First-principles data

| formula | space group | case | theory | remark | result |
|---|---|---|---|---|---|
| Ca2MgS3 | P-3m1 | (11-20) surface, 9.7 Å film | MS0 | - | E_vac − E_VBM 4.65 eV |
| Ga7BAs4Sb4 | No. 38 | - | LDA | doubtful: it includes the strain energy of another functional's geometry | E_form -0.12 eV/atom |